DFT results

Formula  Symmetry  Case  Theory  Remark  Result  observed
LaBi3  Pm-3m  -  r2SCAN+SOC  -  calculated E_gap 0.00 eV  -
W3MoS8  Cm  -  DFT (LDA)  -  electron effective mass 0.60 mₑ  -
GaAlNP  P3m1  -  DFT-PBEsol  -  elastic stiffness constant C44 50.74 GPa; Poisson's ratio (Hill) 0.289; HV (empirical estimate) 8.521 GPa; polycrystalline longitudinal sound velocity 7.007 km/s; transverse elastic wave velocity in the polycrystal 3.818 km/s; Debye temperature (elastic) 511.9 K  -
Zn2SiO4  Pbam  -  r2SCAN+D3(BJ)  -  calculated E_gap 3.15 eV  Zn2SiO4 (willemite, R-3): band gap 5.4 eV
InAl3C3  P-6m2  N dopant on a C site (NC) (5-fold site), 4.76% N-doped  DFT (LDA)  -  unit-cell parameter a 3.369 Å; lattice parameter c 9.375 Å; mean dopant–neighbour distance over the 5 closest atoms 2.036 Å; change in average atomic volume -0.659 %  -
InGaTe2  P-6m2  Cl dopant on a Te site (ClTe) (next to 3 Ga), 1 in every 16 substituted  PBE+D3(BJ)  -  unit-cell parameter a 4.213 Å; lattice parameter c 16.90 Å; mean dopant–neighbour distance over the 3 closest atoms 2.669 Å; change in average atomic volume 0.071 %  -
(001) MgO surface  -  thickness t = 10.5 Å  DFT-PBEsol  -  surface energy 1.01 J m⁻²  surface energy 1.2 J/m² ((001) face, extrapolated to 0 K)
Hf3ZrS2Se4Te2  -  sheet  DFT-PBEsol  -  calculated E_gap 0.00 eV  -
In3GaN4  Cm  (010) surface, 3.4 Å film  DFT-PBEsol  -  EA 4.23 eV  -
(11-20) In2PAs surface  P3m1  thickness t = 4.2 Å  DFT-PBEsol  -  ionization energy 5.44 eV  -
Al4AsP3  P-43m  -  GFN1-xTB (tight binding)  -  volume 21.4 Å^3/atom  -
HfZrN2  P-3m1  -  DFT-r2SCAN  -  mean density of states in a window of roughly ±0.4 eV centred on EF 0.241 states/eV per atom  -
Sc4InAlGa2N8  P2/m  -  DFT-PBEsol  -  mh* (harmonic average over directions) 0.275 mₑ; isotropic shear modulus μ (Hill approximation) 136.2 GPa; Young's modulus (Voigt–Reuss–Hill average) 329.2 GPa; highest Γ-point phonon frequency of the simulation cell 683.4 cm-1  -
Au2AlGa3  Pn-3m  -  MACE-MPA-0 (machine-learned potential)  -  ΔHf -0.28 eV/atom  -
InGa2Al2As4P  Cm  -  DFT-PBE  -  volume 24.1 Å^3/atom  -
gamma-SnF2  P4_12_12  In dopant on a Sn site (InSn), 12.5% In-doped  mBJ  -  M_tot per cell 1 μ_B; largest local spin magnetic moment μ_spin 0.575 μ_B  -
Zr4Mo4S15Br  P3m1  -  PBE+D3(BJ)  doubtful  mean density of states in a window of roughly ±0.4 eV centred on EF 0.267 states/eV per atom  -
Ga4Se3S  P3m1  -  PBE+D3(BJ)  -  unit-cell parameter a 3.737 Å; lattice parameter c 15.84 Å  -
SnGeCSi5  Cm  -  DFT-PBEsol  -  ΔHf 0.27 eV/atom  -
BiSb3Se3Te3  Pm  neutral Se-on-Te antisite (SeTe) (next to 2 Bi and 1 Sb), 40 atoms per supercell, pure elements as reference  r2SCAN+rVV10  doubtful: it includes the strain energy of another functional's geometry  defect formation energy -0.31 eV  -
AgCu2Al3O6  C2/m  -  DFT-PBEsol  without LO-TO splitting  top zone-centre optical mode 736 cm-1  -
rhombohedral MoS2  -  neutral S vacancy defect (VS) (site 1 of 2), 36-atom simulation cell, +1.5% equibiaxial strain parallel to (0001)  GFN1-xTB (tight binding)  doubtful  calculated largest gap near EF 0.771 eV  -
(110) NiO surface  Fm-3m  thickness t = 8.6 Å  rev-vdW-DF2  doubtful  work function Φ 5.12 eV  NiO (Fm-3m): work function 6.3 eV (photoemission spectroscopy)
In2Al3PAs4  Imm2  -  DFT-PBEsol  -  calculated direct band gap 0.980 eV  -
cubic BAs  F-43m  neutral As vacancy defect (VAs), supercell size: 54 atoms, chemical potential limit: B-rich  DFT-PBE  -  defect formation energy 5.30 eV  -
(100) TiO2-B surface  -  thickness t = 17.3 Å  DFT-HSE06  -  ionization energy 8.49 eV  TiO2 (anatase, I41/amd): ionisation energy 7.3 eV (valence band maximum relative to vacuum)
MgZnF4  Cmmm  Li dopant on a Zn site (LiZn), 1 in every 4 substituted  DFT-PBE  -  largest local spin magnetic moment μ_spin 0.105 μ_B  -
CsKH2F4  I422  -  DFT-PBEsol  doubtful: the cell and its end members may not have kept one structure  mixing enthalpy with respect to I4/mcm KHF2 and I4/mcm CsHF2 23.27 meV/atom  -
(010) Cu2Al5 surface  P-1  thickness t = 5.7 Å  PBE+D3(BJ)  doubtful: it includes the strain energy of another functional's geometry  surface energy 1.37 J m⁻²  -
InBNAs  P3m1  -  DFT-PBEsol  -  volume 14.8 Å^3/atom  -
In3GaSe4  -  nanosheet  rev-vdW-DF2  doubtful  EA 4.77 eV  -
1T-HfSe2  P-3m1  sheet, 3 layers  DFT-r2SCAN  -  EA 5.07 eV  -